Calculated properties

Al3SiSr (I4mm, no. 107) was studied in DFT-r2SCAN, where its unit-cell edge length a equals 4.485 Å and its lattice parameter c equals 10.56 Å. Within DFT-HSE06, a rhodium atom occupying a vanadium lattice site in LaO4V (P21/c, no. 14) (1 out of 4) is found to have a unit-cell edge length a of 6.744 Å, a b lattice parameter of 7.297 Å, a lattice parameter c of 8.325 Å, an average bond length at the dopant site (4 nearest neighbors) of 1.821 Å and an atomic volume change ΔΩ/Ω_0 of 0.973 %. Within DFT-r2SCAN, a lutetium atom occupying an yttrium lattice site in F6GaY (Fm-3m, no. 225) (1 out of 8) is found to have a unit-cell edge length a of 8.100 Å, an average bond length at the dopant site (6 nearest neighbors) of 2.136 Å and an atomic volume change ΔΩ/Ω_0 of -0.397 %. Within DFT-r2SCAN, a tantalum atom occupying a molybdenum lattice site in MgMoO4Sc (Imma, no. 74) (25% Ta substitution) is found to have a unit-cell edge length a of 5.672 Å, a b lattice parameter of 6.387 Å, a lattice parameter c of 8.864 Å, an average bond length at the dopant site (6 nearest neighbors) of 2.067 Å and an atomic volume change ΔΩ/Ω_0 of 0.719 %. Within HSE06+D3, ZrSn2S2Se4 (C2/m) is found to have a unit-cell edge length a of 14.39 Å, a b lattice parameter of 3.742 Å, a lattice parameter c of 8.912 Å, a D_calc of 5.102 g/cc, an average nearest-neighbor distance ⟨d_NN⟩ of 2.628 Å and an angle between the a and c axes of the conventional cell of 106.1 deg. Within DFT-PBEsol, F5MnRb2 (P4/mmm, no. 123) is found to have a unit-cell edge length a of 6.001 Å and a lattice parameter c of 4.155 Å. Experimentally, F5MnRb2 (P4/mmm) has a = 6.103, c = 4.14 Å (tetragonal, 298 K, X-ray diffraction). A gold atom occupying a nickel lattice site (next to 9 Ni and 3 Pt) in Ni5Pt3 (C2/m, no. 12) (1 out of 15) was studied in DFT-r2SCAN, where its unit-cell edge length a equals 11.32 Å, its b lattice parameter equals 2.674 Å, its lattice parameter c equals 8.777 Å, its average bond length at the dopant site (12 nearest neighbors) equals 2.662 Å and its atomic volume change ΔΩ/Ω_0 equals 2.443 %. Within DFT-r2SCAN, AlFeMgO4 (Imma, no. 74) is found to have a unit-cell edge length a of 5.764 Å, a b lattice parameter of 5.811 Å and a lattice parameter c of 8.228 Å. Pb substituting for In (4-fold site) in In2Ga2N3As (R3m) (1 in 8) was studied in DFT-r2SCAN, where its unit-cell edge length a equals 3.573 Å, its lattice parameter c equals 35.45 Å, its average bond length at the dopant site (4 nearest neighbors) equals 2.299 Å and its atomic volume change ΔΩ/Ω_0 equals 1.550 %. TlAuI6 (C2/m) was studied in DFT-r2SCAN, where its unit-cell edge length a equals 17.04 Å, its b lattice parameter equals 4.710 Å, its lattice parameter c equals 9.853 Å, its D_calc equals 5.681 g/cc, its average nearest-neighbor distance ⟨d_NN⟩ equals 2.848 Å and its angle between the a and c axes of the conventional cell equals 120.8 deg. AlAs3Ga5P3 (P3m1, no. 156) was studied in DFT-r2SCAN, where its unit-cell edge length a equals 3.934 Å and its lattice parameter c equals 19.28 Å. A nitrogen atom occupying an oxygen lattice site in HLaO (F-43m, no. 216) (1 out of 8) was studied in DFT-r2SCAN, where its unit-cell edge length a equals 5.682 Å, its average bond length at the dopant site (4 nearest neighbors) equals 2.474 Å and its atomic volume change ΔΩ/Ω_0 equals 0.474 %.